- NH2/NH-terminated amorphous Si3N4 (4.3 NH2/nm², 4.3 NH/nm²), reaction N-H* + Hf(MeCp)2Me2 → N-Hf(MeCp)2Me* + CH4 (Hf(MeCp)2Me2 = dimethylbis(methylcyclopentadienyl)hafnium), 2.33 nm² cell, gas at 10 Pa: transition-state theory on ωB97M-V//r²SCAN+rVV10 (remark: not checked against measurements; its edge-sharing tetrahedra may be unusually reactive; one patch of a glass that a learned potential made; the slab has a lower form) Arrhenius activation energy of desorption of the gaseous product (250 °C) 0.11 eV, log10 of the rate constant of desorption of the gaseous product in s⁻¹ (250 °C) 12.4